DFT results

monoclinic Sc3Te2Se2 (space group C2/m, monoclinic), (0 0 1) facet, 13.6 Å film / DFT-r2SCAN / average nearest-neighbor distance 2.748 Å / z_max − z_min of the slab's atomic positions 12.25 Å / min. internuclear distance 2.617 Å
K2MgGeSe4, film, in (100) orientation,, about 12 Å thick (on the ordered crystal's own axes), with Te for the outermost Se / DFT-PBEsol / average nearest-neighbor distance 2.677 Å / vertical distance between the top and bottom atoms 11.25 Å / nearest-neighbor distance between a substituted site and the rest of the film 2.579 Å
tetragonal YMnFeSi2 (space group I-4m2, tetragonal), (1 0 0) facet, 5.8 Å film / DFT-PBEsol / average nearest-neighbor distance 2.399 Å / z_max − z_min of the slab's atomic positions 3.929 Å / min. internuclear distance 2.208 Å
Pt5PdCu4 (space group P4/mmm), (110) surface, 3.9 Å film / DFT-r2SCAN / average nearest-neighbor distance 2.611 Å / z_max − z_min of the slab's atomic positions 2.029 Å / min. internuclear distance 2.589 Å
monoclinic CdZn4Te5 (space group Cm, monoclinic), (0 1 0) facet, 6.5 Å film / DFT-HSE06 / average nearest-neighbor distance 2.630 Å / z_max − z_min of the slab's atomic positions 4.906 Å / min. internuclear distance 2.592 Å
tetragonal Y4ScSe4 (space group I4/m, tetragonal), (1 1 0) facet, 6.2 Å film / DFT-r2SCAN / average nearest-neighbor distance 2.752 Å / z_max − z_min of the slab's atomic positions 4.992 Å / min. internuclear distance 2.681 Å
tetragonal VMo2 (space group I4/mmm, tetragonal), (0 0 1) facet, 13.8 Å film / DFT-r2SCAN / average nearest-neighbor distance 2.627 Å / z_max − z_min of the slab's atomic positions 12.01 Å / min. internuclear distance 2.569 Å
trigonal arsenic (As) (space group P-3m1, trigonal), 2D form, 2 layers / r2SCAN+D3(BJ) / average nearest-neighbor distance 2.474 Å / vertical distance between the top and bottom atoms 6.020 Å / average layer-to-layer distance 4.650 Å
monoclinic ScSb5Se3Te6 (space group Cm, monoclinic), 2D form, 2 layers / HSE06+D3 / average nearest-neighbor distance 2.865 Å / vertical distance between the top and bottom atoms 17.32 Å / average layer-to-layer distance 10.21 Å
rhombohedral TiNbC (space group R3m, rhombohedral), (11-20) facet, 4.6 Å film / DFT-r2SCAN / average nearest-neighbor distance 2.053 Å / z_max − z_min of the slab's atomic positions 3.045 Å / min. internuclear distance 2.020 Å
tetragonal Sc2Sb (space group P4/nmm, tetragonal), (1 0 1) facet, 3.7 Å film / DFT-r2SCAN / average nearest-neighbor distance 2.853 Å / z_max − z_min of the slab's atomic positions 2.119 Å / min. internuclear distance 2.853 Å
orthorhombic Sn2OFBr (space group Cmme, orthorhombic), (1 1 0) facet, 5.1 Å film / DFT-HSE06 / average nearest-neighbor distance 2.240 Å / z_max − z_min of the slab's atomic positions 3.101 Å / min. internuclear distance 2.049 Å